Calculated properties

r2SCAN+rVV10 gives Cs2CdZnCl6 (Fm-3m) an E_form of -1.84 eV/atom.
r²SCAN predicts that NaCuF4 (Cmc21) has an E_form of -2.15 eV/atom.
r2SCAN+rVV10 predicts that Rb5Pb2Cr4O8 (Cm) has an E_form of -1.77 eV/atom.
r2SCAN+rVV10 predicts that TaO2Cl2 (P-1) has an E_form of -2.18 eV/atom.